Calculated properties

EuCr2As2 (space group Immm) by PBEsol → cell parameter a 3.853 Å, lattice constant b 3.855 Å, lattice constant c 11.98 Å
NaLiTe (010) surface (space group Pnma), t_film = 4.6 Å by PBEsol → surface energy σ 0.40 J m-2
Hf5Si4 (space group P4_12_12), antimony at the silicon position (Sb_Si) (site 1 of 2), 1 out of 16 by PBEsol → substitution energy E_sub 1.20 eV
ScIn3GaN5 (space group R3m) by HISS → average electron effective mass 0.20 mₑ
TiAl7O12 (space group P1) by PBEsol → enthalpy of formation -3.01 eV atom⁻¹
KZn4P3 (space group R-3m), (11-20) surface, 6.0 Å film by PBEsol → surface energy σ 0.61 J m-2
Sr3ZnPtO6 (space group R-3c), magnesium at the zinc position (Mg_Zn), 1 out of 4 by HSE06 → computed max. energy gap near EF 4.496 eV, computed energy separation between the highest filled and lowest empty states 4.496 eV
Rh8Cu (110) surface (space group I4/mmm), t_film = 22.6 Å by HSE06 → E_vac − EF 5.17 eV